DFT results

Task: estimate the DFT-r2SCAN result for the O-Nb pair (Oᵢ–Nb_Hf) in monoclinic HfO₂ (P2₁/c) (charge -1, atom: Nb with 8 O at 1.94 to 2.44 Å, part of the defect).
Answer: ground-state Bader charge of Nb 2.78 e